Compound & Space group & Case & Theory & Remark & Result \\
\hline
Ga5 Ti2 & No. 127 & (100)-oriented surface, d_slab = 4.5 Å & r²SCAN & - & surface energy 1.67 J/m2 \\
Fe2 Ge2 Th1 & No. 139 & Si dopant on a Ge site (Si_Ge), substituted fraction x = 1/10 & PET-MAD-S 1.6 (machine-learned potential) & - & substitution energy -0.59 eV \\
In1 Ta7 & No. 65 & - & GGA-PBEsol & - & bulk modulus 187 GPa \\
Ge1 Ni2 & No. 194 & Mo dopant on a Ge site (Mo_Ge), 8.33% Mo substitution & r²SCAN & - & lattice constant a 3.999 Å; lattice constant c 5.021 Å; mean distance from the doped site to its 11 nearest neighbours 2.518 Å; change in volume per atom 0.735 % \\
Mg5Y & P4/mmm & (101) surface, 13.3 Å film & DFT-LDA & - & density of states within about 0.2 eV of the Fermi level 0.745 states/eV per atom \\
Ba1 Pd1 Te1 & No. 194 & neutral vacancy on the Ba sublattice (V_Ba), 24-atom simulation cell, with respect to the elemental phases & SOGGA & - & defect formation energy 3.77 eV \\
Hf4 S4 Se1 Te3 & No. 1 & Sb dopant on a Te site (Sb_Te) (site 3 of 3), substituted fraction x = 1/6 & r2SCAN+D3(BJ) & doubtful: the average over energy may be far from the value at the Fermi level itself, and can even change the other way & density of states within about 0.4 eV of the Fermi level 0.148 states/eV per atom \\
Co3 Cu2 Ni2 & No. 160 & Al dopant on a Co site (Al_Co) (next to 9 Co and 3 Ni), 16.7% Al substitution & r²SCAN & - & lattice constant a 2.507 Å; lattice constant c 42.83 Å; mean distance from the doped site to its 12 nearest neighbours 2.490 Å; change in volume per atom 2.087 % \\
Ga3 Se4 Te2 Tl3 & No. 8 & - & HSE06+D3(BJ) & - & theoretical band gap 0.26 eV \\
Pd1 S1 Sn1 & No. 29 & neutral antisite S on the Pd sublattice (S_Pd), 24-atom simulation cell, with respect to the elemental phases & r2SCAN+rVV10+SOC & - & defect formation energy 1.13 eV \\
Ag2 Nb1 Pd5 & No. 139 & Pt dopant on a Pd site (Pt_Pd) (next to 4 Ag, 2 Nb and 6 Pd), substituted fraction x = 1/20 & optB88-vdW & - & density of states within about 0.4 eV of the Fermi level 0.497 states/eV per atom \\
Pb5 Se2 Te3 & No. 166 & (11-20)-oriented surface, d_slab = 4.5 Å & HSE & - & electron affinity 3.25 eV \\
As2 B5 P2 Sb1 & No. 160 & - & GGA-PBEsol & - & theoretical widest gap near the Fermi level 0.205 eV; theoretical gap between filled and empty levels 0.205 eV \\
Ge1 Mn1 Rh1 Ru1 & No. 216 & - & GGA-PBEsol & - & lattice constant a 5.960 Å; density 10.40 g/cm³; mean distance to the nearest neighbour 2.581 Å; mean distance from Ge to its 8 nearest neighbours 2.581 Å \\
Al1 Fe1 La2 O6 & No. 148 & - & DD-r2SCANH & not the ground state & theoretical widest gap near the Fermi level 4.044 eV; theoretical gap between filled and empty levels 4.044 eV; largest spin moment on one atom 4.175 μB \\
InGa2P3 & C2/m & (100) surface, 17.9 Å film & HSE & - & electron affinity 3.87 eV \\